formula & symmetry & method & heat of formation [eV atom⁻¹] \\
\hline
Cu-Sn-Bi compound Cu4SnBi & F-43m & DFT-r2SCAN & 0.19 \\
NaBiSSe & R3m & DFT-PBEsol & -0.75 \\